Simulation summary

crystal	symmetry	functional	refractive index	optical birefringence
TlAlV2O8	C2/m	r2SCAN, of the electrons alone, at long wavelengths	2.068	0.064
rhombohedral O4 Pa1 Tl1	No. 166	r2SCAN, of the electrons alone, at long wavelengths	2.536	0.098
Na2TiO3	C2/m	HSE06, of the electrons alone, at long wavelengths	1.844	0.306
cubic Cl4 Cu1 Li3	No. 221	r2SCAN, of the electrons alone, at long wavelengths	1.886	0.000